Calculated properties

Formula & Space group & System & Theory & Remark & Result \\
\hline
Mo₄Al₃B₄ & Immm & - & r2SCAN meta-GGA & - & shear modulus of elasticity 138 GPa; E 345 GPa \\
KSr2Ni5Ge5 & P4/nmm & - & HSE06 hybrid DFT & - & calculated bandgap energy 0.00 eV \\
PbCu₂O₂ & C2/c & - & DFT (PBEsol) & - & E_form -0.69 eV atom⁻¹ \\
La₄Os₁₂Ir₃As₄₉ & R3̄ & - & r2SCAN meta-GGA & - & signed distance to the hull of all other phases (positive above) 29 meV per atom \\
LaZr₃N₅ & C2/m & - & the study of doping limits (r²SCAN, against HSE06's band edges) & - & n-type doping limit below the conduction band minimum -0.91 eV; p-type doping limit above the VBM 0.62 eV \\
EuMg11Si12O36 & Pmm2 & - & r2SCAN meta-GGA & - & shear modulus of elasticity 119 GPa; E 301 GPa \\
Hf₆O₁₁F₂ & P1̄ & - & r2SCAN meta-GGA & - & E_form -3.79 eV atom⁻¹ \\
CsIn₂SbSe₂ & P4̄m2 & (001) surface plane & r²SCAN+rVV10 & may be polar & γ_surf 0.71 J/m2 \\